Calculated properties

| Crystal | Case | Theory | Ca-O bond length to the leaving ligand in the reactant [Å] | Ca-N bond length to the leaving ligand in the reactant [Å] | Total Mayer-Wiberg bond order to the leaving ligand | net charge on the dissociating ligand in the undissociated reactant from Bader analysis [e] | Electronic dissociation energy to unrelaxed fragments [kJ mol⁻¹] |
|---|---|---|---|---|---|---|---|
| gas-phase reaction Ca(dmae)2 → Ca(dmae) + dmae | dmae: 2-dimethylaminoethoxo | PBE0-D3(BJ) | 2.128 | 2.527 | 0.38 | -0.80 | 473 |